Calculated properties

* V4O7F5 in P1: r²SCAN+U shifted to the HSE06 gap principal refractive index at 589 nm (35° from a) 1.95, refractive index for 589 nm light polarised at an angle of 21° to the b-axis 2.22, refractive index (589 nm, 14° from c) 2.45
* Hf-Pd-Zn compound Hf3Pd2Zn3 in P-62m: r²SCAN g(E_F) 0.71 per eV per atom
* La-Mg-Zn compound LaMg6Zn6 in Immm: r²SCAN reflectivity for light of wavelength 450 nm 71 %, reflectivity for light of wavelength 550 nm 77 %, reflectivity for light of wavelength 633 nm 78 %, reflectivity for light of wavelength 650 nm 78 %
* YCuOS in P4/nmm: r²SCAN incompressibility 100 GPa
* C25H28O4 in P1: r²SCAN + spin-orbit coupling E_g (r2SCAN+SOC) 3.40 eV
* MgFeV(P2O7)2 in P1: r²SCAN+U depth of the other spin channel's band edge below the valence band maximum 1.67 eV, conduction band edge splitting ΔE_c between spin channels 1.93 eV
* PbBiFeTiO6 in Imm2: r²SCAN+U mean Bader basin volume V_Bader of Pb 20.0 Å³, mean Bader basin volume V_Bader of Bi 19.0 Å³, mean Bader basin volume V_Bader of Fe 8.5 Å³, mean Bader basin volume V_Bader of Ti 7.2 Å³, mean Bader basin volume V_Bader of O 13.1 Å³
* C8H6Cl2O2 in P-1: r²SCAN+rVV10 pressure derivative of the band gap -101 meV/GPa, theoretical dE_g/d ln V 1.30 eV, theoretical direct-gap volume deformation potential a_V 1.00 eV, bulk modulus 12.9 GPa
* CaZrPd2 in P4/mmm: r²SCAN real part ε_1 of the complex permittivity for 633 nm light -4.9, imaginary part of the dielectric function at 633 nm 11
* Hf3C2S in P63/mmc: r²SCAN interband contribution to ε_2 at 3 eV 6.1, interband contribution to ε_2 at 5 eV 8.9
* NiPt(BO3)2 in R-3: HSE06 theoretical smallest direct band-gap energy E_g,dir 3.99 eV, bandgap calculated with spin–orbit coupling (SOC) 3.91 eV
* Rb8ZrMo6O24 in C2/m: r²SCAN O 2p electron count per atom (filled states) 4.8, occupied O 2p band centre relative to the VBM -1.56 eV
* Ta-Co-Au compound TaCoAu in Cmcm: r²SCAN formation energy -0.07 eV per atom
* CaHBr2 in C2/m: r²SCAN+rVV10 shifted to the HSE06 gap long-wavelength refractive index 1.72, high-frequency dielectric constant 2.97, refractive index at a wavelength of 589 nm 1.75, long-wavelength birefringence 0.050, Δn at 589 nm 0.053, Abbe coefficient 37
* Rb3Co2Br8 in R-3m: r²SCAN+U+rVV10 avg. Bader charge (Rb) 0.87 e, avg. Bader charge (Co) 1.07 e, avg. Bader charge (Br) -0.59 e
* SrGa2Ge2 in P-3m1: r²SCAN calculated density 5.33 g/cc